We ran rev-vdW-DF2 on the band of the Si-H stretch of SiH3 bonded to Si (one mode per cell) at the reacting site after the step Si2H6(g) → Si2H5* + H* (at an adatom and the nearest rest atom (bare Si and bare Si)) on clean Si(111)-2×2 with adatoms (lateral cell size 1.5 nm²) (remark: the product may have lower forms) and found that its band position (harmonic approximation) is 2131 cm-1.

When the band of the bend of SH bonded to Ge (4 modes per cell) on (2×1)-reconstructed Ge(100) surface with each dimer capped by one SH and one H and all SH on the same side of the row (lateral cell size 1.3 nm²) is calculated with rev-vdW-DF2, the intensity-weighted mean harmonic frequency is 703 cm-1.

We ran rev-vdW-DF2 on the band of the N-H stretch of NH bonded to two Si (the higher in wavenumber of 2 such; one mode per cell) at the reacting site after the step N-H* + Hf(OMe)4 → N-Hf(OMe)3* + MeOH on β-Si₃N₄(0001) with 6.0 NH₂/nm² and 6.0 NH/nm² (lateral cell size 1.5 nm²) (remark: such values missed their lab check in r2SCAN+rVV10; the product may have lower forms) and found that its band position (harmonic approximation) is 3402 cm-1.

We ran r2SCAN+rVV10 on a gain peak (mostly the O-H stretch of weakly hydrogen-bonded OH bonded to Si; the higher in wavenumber of 2 such) in the infrared difference spectrum (after less before, reacting groups only, field normal to the surface, 20 cm-1 line width) of the step O-H* + Si(nPr)Cl3 → O-Si(nPr)Cl2* + HCl on OH-terminated α-cristobalite SiO₂(101) with 4.9 single Si-OH groups per nm² (lateral cell size 1.6 nm²) (remark: such values missed their lab check in r2SCAN+rVV10; the product may have lower forms) and found that its band position (harmonic approximation) is 3753 cm-1.

When a Si–H defect pair (Si_C–Hᵢ) in cubic diamond (C) (charge -1, C3v symmetry, local vibrational mode: the highest of 2, mainly a stretch of Si-H) is calculated with r2SCAN meta-GGA, the harmonic wavenumber ν̃ is 2756 cm-1 and the harmonic wavenumber with deuterium substituted for the hydrogen atom of the defect is 1976 cm-1.

When gaseous FeF3⁺ (quintet, cation of: iron trifluoride) is calculated with ωB97X-D3(BJ), the harm. freq. (mode 1/6, ascending) is 146 cm-1, the harm. freq. (mode 2/6, ascending) is 206 cm-1, the harm. freq. (mode 3/6, ascending) is 214 cm-1, the harm. freq. (mode 4/6, ascending) is 760 cm-1, the harm. freq. (mode 5/6, ascending) is 857 cm-1 and the harm. freq. (mode 6/6, ascending) is 931 cm-1.

We ran ωB97X-D3(BJ) on gaseous WH2F⁺ (triplet, cation of: fluorodihydridotungsten) and found that its harm. freq. (mode 1/6, ascending) is 66 cm-1, its harm. freq. (mode 2/6, ascending) is 517 cm-1, its harm. freq. (mode 3/6, ascending) is 797 cm-1, its harm. freq. (mode 4/6, ascending) is 939 cm-1, its harm. freq. (mode 5/6, ascending) is 2108 cm-1 and its harm. freq. (mode 6/6, ascending) is 2112 cm-1.

When C on O's site next to interstitial H in bixbyite In2O3 (Ia-3) (charge -1, C1 symmetry, local vibrational mode: the 3rd highest of 4, an asymmetric In-C-In stretch) is calculated with HSE06 at r2SCAN's lattice (remark: its lab check passed, but had no case like this), the harmonic wavenumber ν̃ is 699 cm-1.

When gaseous TiF2Cl⁺ (singlet, cation of: chlorodifluorotitanium) is calculated with ωB97X-D3(BJ), the harm. freq. (mode 1/6, ascending) is 124 cm-1, the harm. freq. (mode 2/6, ascending) is 171 cm-1, the harm. freq. (mode 3/6, ascending) is 206 cm-1, the harm. freq. (mode 4/6, ascending) is 569 cm-1, the harm. freq. (mode 5/6, ascending) is 852 cm-1 and the harm. freq. (mode 6/6, ascending) is 900 cm-1.

When the band of the C-H stretch of CH3 bonded to N (the 3rd highest in wavenumber of 3 such; 2 modes per cell) at the reacting site after the step SiMe3(NMe2) → SiMe3* + NMe2* on (0001)-oriented α-Al₂O₃ with a bare surface (lateral cell size 1.4 nm²) is calculated with GGA-PBEsol (remark: such values missed their lab check in r2SCAN+rVV10; the product may have lower forms), the intensity-weighted mean harmonic frequency is 2812 cm-1.

When H at an interstitial site (Hᵢ) in 4H-SiC (4H polytype, charge -1, C3v symmetry, local vibrational mode: the 2nd highest of 2, 2-fold degenerate) is calculated with HSE06 at r2SCAN's lattice, the vibrational wavenumber in the harmonic approximation using a cell with 96 sites and a single k point is 1462 cm-1.

We ran GGA-PBEsol on the band of the skeletal bend at Hf bonded to F and six O (mixed with the W-O stretch of O bonded to three Hf and W; the highest in wavenumber of 4 such; one mode per cell) at the reacting site after the step O-H* + WF6 → O-WF5* + HF on hydroxylated monoclinic HfO2(-111), with 2.3 terminal OH and 2.3 bridging OH per nm² (1.3 nm² cell) (remark: such values missed their lab check in r2SCAN+rVV10; the product may have lower forms) and found that its band position (harmonic approximation) is 604 cm-1.

We ran GGA-PBEsol on the band of the O-H stretch of weakly hydrogen-bonded OH bonded to three La (one mode per cell) on hydroxylated h-La₂O₃(0001) slab carrying 10.0 OH groups per nm² (lateral cell size 1.2 nm²) (remark: such values missed their lab check in r2SCAN+rVV10; one of several forms of this termination) and found that its band position (harmonic approximation) is 3501 cm-1.

We ran r2SCAN meta-GGA on a B–F defect pair (B_Ga–F_N) in wurtzite GaN (charge +2, Cs symmetry, local vibrational mode: the 8th highest of 9, in a phonon gap) (remark: its lab check passed, but had no case like this) and found that its harmonic wavenumber ν̃ is 425 cm-1 and its harmonic wavenumber ν̃ after ¹¹B → ¹⁰B isotope substitution of the defect boron atom is 428 cm-1.

We ran r2SCAN+rVV10 on the band of the bend of OH bonded to two Zr (the 4th highest in wavenumber of 4 such; one mode per cell) at the reacting site after the step O-H* + MoO2Cl2 → O-MoO2Cl* + HCl on hydroxylated m-ZrO₂(1̄11) (4.5 μ-OH per nm²) (lateral cell size 1.3 nm²) (remark: such values missed their lab check in r2SCAN+rVV10; the product may have lower forms) and found that its band position (harmonic approximation) is 585 cm-1 and its harmonic wavenumber after deuteration (H → D) is 442 cm-1.

We ran rev-vdW-DF2 on the band of the rock of CH3 bonded to Si (mixed with the rock of CH3 bonded to Ru and Si; one mode per cell) at the reacting site before the step Cl* + SiMe3* → SiMe3Cl (earlier: SiMe3Cl dissociates at its bond to Cl) on bare (0001)-oriented Ru (lateral cell size 1.0 nm²) (remark: such values missed their lab check in r2SCAN+rVV10) and found that its band position (harmonic approximation) is 803 cm-1.

When gaseous SnCl2 (name: tin dichloride) is calculated with ωB97X-D3(BJ), the harm. freq. (mode 1/3, ascending) is 127 cm-1, the harm. freq. (mode 2/3, ascending) is 356 cm-1 and the harm. freq. (mode 3/3, ascending) is 374 cm-1.